Computed values

Ti-Hf-Mn compound Ti3HfMn4 [Fmmm] by r²SCAN (remark: doubtful: it includes the strain energy of another functional's geometry) → energy of formation -0.1 eV per atom
La-Pd-Cu-Ga compound La2Pd3CuGa4 [P-4m2] by r²SCAN → energy of formation -0.8 eV per atom
NiSn [C2/m] by HSE → energy of formation -0.3 eV per atom [experimental value: NiSn (phase not stated): formation enthalpy -62.7 kJ/mol (298 K)]
palladium silicide Pd3Si4 [R-3m] by vdW-DF-cx (remark: doubtful: it includes the strain energy of another functional's geometry) → energy of formation -0.3 eV per atom
cesium rubidium potassium phosphide Cs4RbKP2 [P-62m] by GGA-PBEsol → energy of formation -0.2 eV per atom
calcium mercury germanide CaHgGe [Pnma] by HSE (remark: doubtful: it includes the strain energy of another functional's geometry) → energy of formation -0.5 eV per atom
silver zirconium selenide Ag3ZrSe4 [Pc] by r²SCAN (remark: doubtful: it includes the strain energy of another functional's geometry) → energy of formation -0.5 eV per atom
Mo-Ag-Ni-Al compound Mo2Ag2NiAl3 [P4mm] by SCAN (remark: doubtful: it includes the strain energy of another functional's geometry) → energy of formation 0.1 eV per atom
Mn-Ni-Zn compound MnNi6Zn [P4/mmm] by vdW-DF (remark: doubtful: it includes the strain energy of another functional's geometry) → energy of formation -0.1 eV per atom
V-Pt compound V2Pt3 [Cmcm] by PET-OMat-S (machine-learned potential) → energy of formation -0.5 eV per atom
tungsten aluminum indium selenide W2AlInSe8 [Cm] by LAK (remark: doubtful: it includes the strain energy of another functional's geometry) → energy of formation -0.4 eV per atom
C7H6N4Se [P-1] by r²SCAN+D4 → energy of formation 0.1 eV per atom